Simulation summary

r2SCAN ΔSCF on r2SCAN+rVV10 geometries predicts that an N atom (in C6H16N, which has no bond to the surface; bonded to H and 3 C; donating an H bond to O) of reacted NEt3 (turned into C6H16N (with H from the slab, with no bond to the surface)) on amorphous SiO2 with 4.1 OH per nm² (coverage 0.69 per nm²) (remark: its lab check passed, but had no case like this; one small patch, and a learned potential made the glass; the surface is metastable, as it has a lower form; other products may be lower) has a N 1s core-electron binding energy (CEBE) from the adsorbate-free substrate's vacuum level on a scale anchored to one measured line of 406.91 eV.
ωB97M-V/C-PCM//B3LYP-D4 predicts that the aqueous-phase reaction of H2O with GeH₂F-GeH₃ (Ge cluster model) that breaks the Ge-Ge bond (associative pathway in pure water, 3 extra explicit H2O) (remark: this method missed its lab check; ωB97M-V's barriers for Ge and SiGe are far above those from measured etch rates) has a Gibbs free energy barrier at 25 °C (largest rise from the reactants or any preceding minimum) of 163.5 kJ/mol and a base-10 logarithm of the per-bond Eyring rate (s⁻¹) in neat water at 25 °C of -15.9.